Calculated properties

HSE06 run on 4H-SiC, yttrium on the silicon site (YSi), ground-state configuration in each charge state (remark: not checked against measurements) finished: lowest principal elastic dipole moment at charge -1 and EF = Ev (positive sign: defect expands the lattice) = 19.6 eV, middle of the three eigenvalues of the elastic dipole P, charge state q = -1, Fermi level pinned at the VBM, P > 0 for expansion = 22.5 eV, maximum eigenvalue of the elastic dipole tensor Pij for q = -1 and EF = E_VBM (positive = expansive) = 22.5 eV